First-principles data

r2SCAN with HSE06 band edges run on monoclinic lithium gold fluoride LiAuF₄ [C2/c], Cl_F center, 8f (0.13, 0.34, 0.18), growth conditions giving the lowest defect formation energy finished: energy of defect formation with the Fermi level at the gap centre = 0.97 eV
r2SCAN with HSE06 band edges run on tetragonal scandium tungsten oxide Sc₂WO₆ [P4₂/mnm], Ho_Sc center, at the defect's most favorable μ limit finished: energy of defect formation with the Fermi level at the gap centre = 0.77 eV
r2SCAN with HSE06 band edges run on beta-Li₃PO₄, S_O center, 4b site (0.21, 0.69, 0.4), under growth conditions most favorable to the defect finished: energy of defect formation with the Fermi level at the gap centre = 0.99 eV
r2SCAN with HSE06 band edges run on orthorhombic Y2TiO5 [Pnma], O vacancy, site 4c at 0.27 0.25 0.38, in the growth that favours it most (remark: further charges may be stable) finished: energy of defect formation with the Fermi level at the gap centre = -1.36 eV
r2SCAN with HSE06 band edges run on monoclinic barium lanthanum silver sulfide Ba₂LaAg₅S₆ [C2/m], Mg_La center, at the defect's most favorable μ limit (remark: further charges may be stable) finished: energy of defect formation with the Fermi level at the gap centre = 0.28 eV
r2SCAN with HSE06 band edges run on orthorhombic Ge₂ON₂ [Cmc2₁], Nᵢ center, equilibrated with the crystal's decomposition phases (remark: further charges may be stable) finished: energy of defect formation with the Fermi level at the gap centre = 3.58 eV
r2SCAN with HSE06 band edges run on monoclinic Ge₂SiO₆ [C2/c], Al_Si center, at the defect's most favorable μ limit (remark: further charges may be stable) finished: energy of defect formation with the Fermi level at the gap centre = 1.22 eV
r2SCAN with HSE06 band edges run on HfO2 [Pca21], interstitial Ni, in the growth that favours it most (remark: further charges may be stable) finished: energy of defect formation with the Fermi level at the gap centre = 3.20 eV